Calculated properties

Calculations on the Va_Mg–N_O center in MgO (magnesium monoxide) in Fm3̄m, #225 (charge 0, spin 1/2, about Cs symmetry, nucleus: Mg with 5 O at 1.96 to 2.14 Å and 1 N at 2.10 Å, 2.1 Å from the atom with the most spin) with hybrid DFT (HSE06) (remark: this charge is never the stable one) yield an e²qQ/h for ²⁵Mg of -5.85 MHz, a η of 0.88, a Voronoi atomic spin population ρ of 0.032 electrons, a s-projected spin magnetization within the atom's PAW sphere of -0.002 electrons, a p contribution to the site's PAW-sphere spin magnetisation of 0.004 electrons and a d contribution to the site's PAW-sphere spin magnetisation of 0.007 electrons.